crystal  space group  method  ΔEf [eV atom⁻¹]
Bi2 S2 Te1  R-3m  r2SCAN+rVV10  -0.3
Nd4 S12 Si3  R3c  r²SCAN  -1.7
Ni15PdSb4 (nickel palladium antimonide)  P4/mmm  r²SCAN  -0.1
BaAu4Sb4  P42/n  r2SCAN+rVV10  -0.3
Co-Pd-Cu compound CoPd12Cu3  P4/mmm  r²SCAN  0.0
VMnP (vanadium manganese phosphide)  Pnma  r²SCAN  -0.8
La4AsTe3  Cmmm  r2SCAN+rVV10  -1.9
SrAgBr2Cl  P21/m  r2SCAN+rVV10  -1.7
Cs3CeNd2S6 (cesium cerium neodymium sulfide)  C2/m  r2SCAN+rVV10  -2.1
Sc4 Si1 Te3  P2/c  r²SCAN  -1.2
CeAuPb  P63/mmc  r²SCAN  -0.7
Y-Zr-Ni compound Y2ZrNi2  Immm  r²SCAN  -0.3